First-principles data

InHCl$_{2}$···GeH$_{3}$Cl product complex formed by gas-phase ligand exchange between InCl$_{3}$ and GeH$_{4}$, spin-zero state
functional: PW6B95-D3(BJ)//ωB97X-D3(BJ)
remark: not checked against measurements
relative enthalpy at 298 K (vs. separated reactants): -23.1 kJ mol⁻¹

*SiH$_{3}$N(CH$_{3}$)$_{2}$ decomposition to *N(CH$_{3}$)$_{2}$ + *SiH$_{3}$ over the Si-terminated (10$\bar{1}$2) facet of NbSi$_{2}$ already covered by 9.1 Cl adatoms per nm², surface cell area 1.53 nm²
functional: rev-vdW-DF2
remark: this method missed its lab check on clean surfaces' barriers; the layer has a lower arrangement that the search missed; the surface itself rearranges; the layer rearranges into a higher form than its reference, and a lower one may exist; the search may have missed a lower arrangement of the layer; may include a further rebuilding of the surface; it binds differently on the clean surface
TS energy shift, covered minus clean surface, gas-referenced: 2.08 eV

bare (111)-oriented platinum surface, O atom (bonded to 3 Pt of the surface) of adsorbed atomic O, coverage 0.94 × 10¹⁴ cm⁻²
functional: RPBE ΔSCF on r2SCAN+rVV10 geometries
E$_{B}$(O 1s) (E$_{F}$ = 0, calibrated to one experimental line): 530.06 eV

unsupported 6-cation-layer (100) slab cleaved from ferroelectric o-Hf$_{0.5}$Zr$_{0.5}$O$_{2}$ (Pca21), polar along c, Hf and Zr alternating plane by plane, 1×2 supercell, clean, 2 Ga replacing Hf and 1 missing O per 51 Å² cell, dopants placed in the subsurface cation layer of the face that had the lower vacuum level prior to doping
functional: one-shot HSE06 on r2SCAN+rVV10 orbitals and geometries
remark: not checked against measurements; the doped film is only metastable
solution energy per Ga from beta-Ga$_{2}$O$_{3}$, precipitating monoclinic HfO$_{2}$: 0.461 eV per Ga

Ni-doped Σ5 (210)[001] symmetric tilt grain boundary in fcc Al, interstitial occupancy, solute areal density of 2.8×10¹⁴ cm⁻²
functional: LAK + Landauer transport
remark: the same calculation in r2SCAN missed its lab check on pure metals' clean boundaries; may not be converged
increase in resistance-area product over the clean boundary: 0.043 fΩ m²
specific resistance: 0.492 fΩ m²
mean electron reflectivity: 40.5 %
G/A (Landauer): 0.8233 ×10¹⁵ S/m²

AlN(0001), with three F for every four top Al atoms, C atom (bonded to 3 H and N; C-N 1.49 Å; one of 2 alike) of intact adsorbed Hf(NMe2)4, coverage 1.00 per nm²
functional: HSE06 ΔSCF on r2SCAN+rVV10 geometries
remark: not checked against measurements; the slab has an unscreened polarization field; partly dissociated, with a bond stretched by over 18%; a bond of the surface opens
carbon 1s core-electron binding-energy shift relative to C bonded to 3 H and N in gaseous Hf(NMe2)4, averaged over 8 such atoms: 0.55 eV

initially unpassivated gold (100) surface with hydrogen adsorbed to an areal density of 8.9 atoms/nm², removal of one surface atom as AuH(g), 1.34 nm² surface cell
functional: rev-vdW-DF2//r2SCAN+rVV10
remark: not checked against measurements; an upper bound
energy of removal at the most favourable site found, using surface ligands where any are needed: 2.45 eV

β-Si$_{3}$N$_{4}$, Ti–Al complex ($\mathrm{Ti_{Si}}$–$\mathrm{Al_{Si}}$), charge 0, spin 1/2, about C1 symmetry, nucleus: Si with 4 N at 1.72 to 1.77 Å, 1.77 Å from the atom with the most spin, the higher in isotropic coupling's size of 2 such
functional: PBEsol on HSE06 geometries
spin density integrated over the atom's Voronoi cell: 0.001 electrons